Computed values

Task: estimate the DFT (r2SCAN) result for a silicon dangling bond with three oxygen back bonds near the interface between SiO2 and Si(111) (model 2) (in the amorphous SiO2, 1.2 Å away from interface 1) (remark: one site in one model; one charge is only metastable; the same calculation in HSE06 missed its lab check).
Answer: transition level above valence band of Si (+1/0) -0.04 eV